{"formula": "RaFe2S4", "sg": "#97", "xc": "r2SCAN", "volume per atom [A^3/atom]": 26.0}